| Formula | Symmetry | System | Theory | Remark | Magnetic moment [μB per atom] |
|---|---|---|---|---|---|
| monoclinic MnSnSe4 | C2/m, no. 12 | - | r2SCAN | - | 0.5 |
| tetragonal YFe4Sn6 | I-42m, no. 121 | (001)-oriented surface, film 14.1 angstroms in thickness | PBEsol | doubtful | 0.3 |
| tetragonal Ni3Fe | P4/mmm, no. 123 | (110)-oriented surface, film 5.2 angstroms in thickness | PBEsol | - | 1.2 |
| Na3CrO4 | - | slab cut parallel to the (100) plane, roughly 10 angstroms thick, using the ordered phase's crystallographic axes, outermost oxygen atoms replaced by selenium | MS-B86bl | - | 0.1 |